DFT-PBEsol run on tetragonal Ag₂ZnSnS₄ (#121) finished: Γ-point frequency of the computational cell's topmost phonon branch = 329.4 cm^-1
DFT-PBEsol run on monoclinic V₄Mo₂N₃ (#5) finished: electronic density of states near the Fermi level (within about 0.2 eV) = 0.797 states/eV per atom, isotropic shear modulus μ (Hill approximation) = 143.9 GPa, Young's modulus E in the Hill approximation = 372.2 GPa, Poisson's ratio νH in the Hill approximation = 0.293, longitudinal sound velocity vl (polycrystalline) = 8.110 km s⁻¹, polycrystalline transverse sound velocity = 4.387 km s⁻¹
rVV10 run on monoclinic ordered TiS₀.₅Se₀.₅Te (#6) finished: lowest ω_opt(Γ) (< 0 if imaginary) = 84.19 cm^-1
B3PW91 run on tetragonal Ga₆P₂As₃Sb (#115), +2% biaxial strain parallel to (001) finished: calculated energy gap = 1.4 eV
DFT (LDA) run on rhombohedral Ti₂CAs (#166) finished: atomic volume = 13 Å³ per atom
DFT-r2SCAN run on tetragonal BaMgPtGe₂ (#119) finished: crystallographic density Dx = 7.522 g cm⁻³, mean nearest-neighbour distance = 2.801 Å, a = 4.441 Å, lattice constant c = 11.24 Å, Ba-site bond length averaged over the 16 nearest neighbours = 3.504 Å
AM05 run on chalcopyrite MgSiP2 (I-42d), -2% uniaxial strain along [110] finished: elastic strain energy = 1.943 meV per atom, stress along the uniaxial loading direction (positive for tension) = -1.484 GPa
HISS run on tetragonal Sr₂NbO₄ (#139), pressurized to 20 GPa (remark: without LO-TO splitting) finished: highest phonon wavenumber at q = 0 (without LO–TO splitting) = 791 cm^-1
HSE06+D3(BJ) run on Pt4S2Se5Te (P3m1), +0.5% biaxial strain in the (0001) plane (remark: doubtful: it relaxed to a cell whose proportions differ from the given one's by over 8%) finished: atomic volume = 19 Å³ per atom
DFT-PBEsol run on IrNiSn4 (R-3m) finished: electronic density of states near the Fermi level (within about 0.2 eV) = 0.397 states/eV per atom, isotropic shear modulus μ (Hill approximation) = 36.84 GPa, Young's modulus E in the Hill approximation = 99.33 GPa, second-order elastic constant C11 = 153.3 GPa, second-order elastic constant C12 = 88.49 GPa, second-order elastic constant C13 = 85.01 GPa
DFT-r2SCAN run on MgZn5S2Se4 (Cm), -1.5% uniaxial strain along [001] finished: static dielectric constant κ = 9
MN12-SX run on tetragonal ordered ZnS₀.₂₅Se₀.₅Te₀.₂₅ (#115) finished: calculated energy gap = 2.1 eV
r²SCAN+rVV10 run on GaScIn2N4 (Cm) finished: calculated Eg^dir = 2.080 eV
DFT-HSE06 run on tetragonal Fe₅Al₄Si (#123), -1.5% biaxial strain parallel to (110) (remark: doubtful: it relaxed to a cell whose proportions differ from the given one's by over 8%) finished: atomic volume = 12 Å³ per atom
PBEsol+SOC run on tetragonal ordered Ga₀.₂Al₀.₈P (#82) finished: direction-averaged hole mass mh (harmonic mean) = 0.347 m0
DFT-r2SCAN run on rhombohedral Lu₂AsTe (#160) finished: crystallographic density Dx = 9.099 g cm⁻³, mean nearest-neighbour distance = 2.856 Å, a = 4.043 Å, lattice constant c = 21.37 Å, Lu-site bond length averaged over the 6 nearest neighbours = 2.943 Å
HISS run on tetragonal MgTaCo₂ (#123), +1.6% biaxial (001) strain at constant perpendicular cell length finished: electronic density of states near the Fermi level (within about 0.2 eV) = 0.377 states/eV per atom, electron spin polarization in an energy window around EF = -16.72 %, largest on-site spin moment = 1.750 μ_B
MACE-MPA-0+D3(BJ) (machine-learned potential) run on trigonal ZrSn₂S₅Se (#156) finished: formation energy per atom = -0.9 eV atom⁻¹
DFT-HSE06 run on cubic TiMnCoSn (#216), +3% biaxial strain parallel to (001) finished: atomic volume = 14 Å³ per atom
DFT-r2SCAN run on rhombohedral LaTlSe₂ (#166) finished: lowest ω_opt(Γ) (< 0 if imaginary) = 40.37 cm^-1
DFT-r2SCAN run on monoclinic NiNb₂O₆ (#12) finished: calculated energy gap = 2.2 eV [measured: NiNb2O6 (columbite-type orthorhombic, Pbcn): band gap = 2.2 eV]
r²SCAN+D4 run on monoclinic InSbS₃ (#12) (remark: doubtful: it includes the strain energy of another functional's geometry) finished: formation energy per atom = -0.5 eV atom⁻¹
DFT-r2SCAN run on orthorhombic SrCaMgPBi (#36) finished: direction-averaged hole mass mh (harmonic mean) = 0.353 m0, Γ-point frequency of the computational cell's topmost phonon branch = 297.5 cm^-1
r²SCAN+D3(BJ)-ATM run on Pd3In (Pm-3m) (remark: doubtful) finished: Fermi velocity averaged over the Fermi surface = 3.776 10⁵ m/s
r²SCAN+rVV10 run on orthorhombic Hf₂ZrTa₃Mn₆ (#65) finished: atomic volume = 15 Å³ per atom
WC run on Mg7HgO8 (Cmmm) finished: direction-averaged hole mass mh (harmonic mean) = 1.367 m0
PBEsol+DMFT run on tetragonal Lu₂RuAgC (#123) finished: largest paramagnetic-state d-shell local moment at long times = 0.098 μ_B, largest equal-time local magnetic moment of any d shell = 1.515 μ_B, mass enhancement factor = 1.052
DFT-PBEsol run on orthorhombic Y₃ZrN₄ (#65) finished: calculated energy gap = 0.0 eV
PET-OMAD-S+D3(BJ) (machine-learned potential) run on monoclinic Sb₃GaSe₄Te₂ (#8) (remark: doubtful: this method may have relaxed the cell to another structure than the given one) finished: bulk modulus B = 51 GPa
DFT-r2SCAN run on orthorhombic HfTaTi₂N₄ (#47) finished: atomic volume = 10 Å³ per atom
DFT-HSE06 run on orthorhombic RuN₂ (#58), pressurized to 3 GPa finished: electronic density of states near the Fermi level (within about 0.2 eV) = 0.231 states/eV per atom
DFT-r2SCAN run on zinc blende GaSb, strained +2.4% in shear between [001] and [110] finished: elastic strain energy = 2.252 meV per atom, stress in shear = 1.043 GPa